{"formula": "AlB3N4", "sg": "P63mc", "xc": "r²SCAN+rVV10", "remark": "doubtful: it includes the strain energy of another functional's geometry", "AlN–BN mixing energy (P63mc endmembers as reference) [meV/atom]": 222.6}
{"formula": "AlB2N3", "sg": "Cmc21", "xc": "r²SCAN", "remark": "doubtful: it includes the strain energy of another functional's geometry", "AlN–BN mixing energy (P63mc endmembers as reference) [meV/atom]": 168.4}